Computed values

According to DD-PBE0 on HSE06 geometries, the C-vacancy pair (CSi–VSi) in 4H-silicon carbide (#186) (4H polytype, charge -2, spin 1, on the hexagonal site of Si and the quasi-cubic site of Si, about C1 symmetry, nucleus: C with 3 Si at 1.82 to 1.83 Å, 3.42 Å from the atom with the most spin) has an isotropic HFCC for ¹³C of 48.0 MHz, a dipolar part of the ¹³C hyperfine interaction, (A∥ − A$_{iso}$)/2 of 23.3 MHz and a Voronoi atomic spin population ρ of 0.529 electrons.